Q: What does r²SCAN+rVV10//rev-vdW-DF2 give for TiCl3 adsorbed on Si/Ti-terminated C54-TiSi2(131) (axes a < b < c) (remark: the same calculation in rev-vdW-DF2 missed its lab check on binding energies)?
A: The Gibbs adsorption energy within the harmonic approximation at 200 °C and 10 Pa is -3.08 eV, the Gibbs adsorption energy within the harmonic approximation at 300 °C and 10 Pa is -2.80 eV and the Gibbs adsorption energy within the harmonic approximation at 400 °C and 10 Pa is -2.53 eV.